Within LDA, LiTiRuAs (F-43m) is found to have a mean atomic volume of 13.0 Å^3/atom.

Within WC, NbTa3N2 (#156) is found to have a DOS near EF (about ±0.2 eV) of 0.385 states/eV per atom.

Within r2SCAN, Zn2Pt2Rh2VNb (#21) (remark: without LO-TO splitting) is found to have a highest Γ-point phonon frequency of 260 1/cm.

RuPrSi (#129) was studied in MS-B86bl (remark: doubtful: it includes the strain energy of another functional's geometry), where its enthalpy of formation equals -0.67 eV atom⁻¹.

CdRb3H5 (#140) was studied in r2SCAN, where its mass density equals 3.229 g/cc, its mean nearest-neighbor separation equals 2.320 angstrom, its lattice parameter a equals 7.959 angstrom, its unit-cell parameter c equals 12.14 angstrom and its average distance from the Rb site to the atoms in its nearest-neighbour shell equals 3.117 angstrom.

Within HISS, Ba2SeH2 (#139) ((100) in-plane biaxial strain of +1%) is found to have a calculated energy band gap of 3.19 eV.

Within PBEsol+SOC, CoRu2Mo (#123) (in the TaRu2Co lattice) is found to have a magnetic moment of 0.00 μB per atom.

Within HSE06, RbC (#71) is found to have an enthalpy of formation of 0.27 eV atom⁻¹.

Within PET-OMAD-S (machine-learned potential), Ru6TiP4 (#187) (remark: without LO-TO splitting) is found to have a highest Γ-point phonon frequency of 487 1/cm.

Within PBEsol, Zr3IrNi2Zn3 (P-62m) is found to have a G_VRH of 52.87 GPa, an E_Hill of 142.3 GPa, an elastic stiffness constant C11 of 242.6 GPa, an elastic stiffness constant C12 of 123.7 GPa, an elastic stiffness constant C13 of 132.4 GPa and an elastic stiffness constant C33 of 157.8 GPa.

As measured, Ni3C (hexagonal, R-3c) has a formation enthalpy of 0.0933 eV/atom (298 K). Within WC, rhombohedral Ni3C (remark: doubtful: it includes the strain energy of another functional's geometry) is found to have an enthalpy of formation of 0.02 eV atom⁻¹.

When HgSe (α, F-43m) is measured, the formation enthalpy is -58 kJ/mol, or -0.301 eV/atom (298 K, average of high-temperature measurements, third law vapour pressure). HgSe (#136) was studied in AM05, where its enthalpy of formation equals -0.20 eV atom⁻¹.

Within BLYP, TaMoWC3 (#174) (in the WMoCrC3 lattice) is found to have a DOS near EF (about ±0.2 eV) of 0.325 states/eV per atom.

CaIr2O6 (P-31m) was studied in vdW-DF2, where its magnetic moment equals 0.23 μB per atom.

Within SevenNet-0 (machine-learned potential), Ga2ZnBaGe (#119) is found to have a mean atomic volume of 23.2 Å^3/atom.

GaLuTe3 (#36) was studied in DD-RSH-CAM, where its calculated energy band gap equals 1.33 eV.